an O vacancy with added N near the interface of nitrided SiO2 on the polar faces of 4H-SiC, 0.9 Å into the amorphous SiO2 from interface 1, the Si face, (0001), of 4H-SiC against nitrided SiO2 | HISS (remark: one site in one model; its rebonding leaves an atom further out short of a bond; the same calculation in HSE06 missed its lab check) | ε(+1/0) − E_VBM, 4H-SiC 0.18 eV